First-principles data

| Formula | Space group | System | Theory | Remark | Result |
|---|---|---|---|---|---|
| CdInGaSe4 | I-4 | - | r2SCAN meta-GGA | - | directionally averaged hole effective mass (harmonic mean) 0.346 m_0; polycrystalline shear modulus in the Voigt-Reuss-Hill approximation 18.80 GPa; Hill Young's modulus E_H 47.69 GPa; elastic modulus C11 49.29 GPa; elastic modulus C12 27.22 GPa; elastic modulus C13 26.63 GPa |
| antimony telluride | R-3m | nanosheet, layer count 3 | PBE+D3(BJ) | doubtful: the gap is so narrow that the bands may be inverted | directionally averaged hole effective mass (harmonic mean) 0.272 m_0 |